DFT results

| Compound | Symmetry | Case | Functional | Remark | Result |
|---|---|---|---|---|---|
| ordered Hf0.5Zr0.5As0.5P0.5 | P63mc | substitutional Se on the P site, 1 in 8 | HSE06 | - | substitution energy E_sub 0.89 eV |
| Sc1 Se3 Si1 | R-3 | - | LDA | - | theoretical VBM–CBM gap 1.13 eV |
| Cd1 Ge1 K2 O4 | I-4 | (100) face, 8.8 Å film | vdW-DF2 | - | theoretical VBM–CBM gap 1.91 eV |
| HfTa2WC4 | R3m | - | SG4 | - | N(E) within ~0.4 eV of EF 0.302 states/eV per atom |
| Ni2 Pt1 Rh1 | P4mm | (110) face, 3.8 Å film | r²SCAN | - | magnetic moment 0.86 μB per atom |
| ordered In0.2Ga0.8As0.8Sb0.2 | Imm2 | (100) face, 8.3 Å film | PBEsol | - | specific surface energy 0.60 J m⁻² |
| Au1 Bi1 Cu5 Sn5 | P1 | neutral interstitial Au, 24-atom cell | rev-vdW-DF2 | - | N(E) within ~0.4 eV of EF 0.350 states/eV per atom |
| Ag1 Co2 Cu1 | R-3m | (11-20) face, 3.9 Å film | PBEsol+DMFT | - | largest long-lived d-shell local moment in the paramagnetic state 1.668 Bohr magnetons; largest instantaneous d-shell magnetic moment 1.865 Bohr magnetons; quasiparticle mass enhancement 7.206 |
| SrSi2-type BaSi2 | - | substitutional Au on the Si site, 1 in 16 | PET-OMat-S (machine-learned potential) | - | substitution energy E_sub -1.17 eV |
| O6 Ta3 W1 | R3 | substitutional Hf on the Ta site (site 3 of 3), 1 in 12 | LDA | doubtful: it includes the strain energy of another functional's geometry | substitution energy E_sub -1.68 eV |
| Ni2 Ti1 | P63/mmc | substitutional Al on the Ni site (site 1 of 2), 1 in 24 | SOGGA | - | N(E) within ~0.4 eV of EF 1.297 states/eV per atom |
| Cr1 Mo2 N2 Nb1 | P4mm | - | LDA | - | N(E) within ~0.4 eV of EF 0.583 states/eV per atom; spin polarization P close to the Fermi level 22.83 %; largest atomic spin magnetic moment 1.689 Bohr magnetons |
| Al4 Au8 Ca1 | C2/m | substitutional In on the Al site, 1 in 8 | r2SCAN+D3(BJ)-ATM | - | substitution energy E_sub 0.83 eV |
| Al2 As3 Sc3 Se3 | Pmm2 | - | r²SCAN | - | enthalpy of formation -1.11 eV atom⁻¹ |
| L12 TiPd3 | - | - | r2SCAN-L | doubtful: the average over energy may be far from the value at the Fermi level itself, and can even change the other way | N(E) within ~0.4 eV of EF 0.909 states/eV per atom |
| C14 Mg2Lu | P63/mmc | - | MS-B86bl | - | N(E) within ~0.4 eV of EF 0.904 states/eV per atom |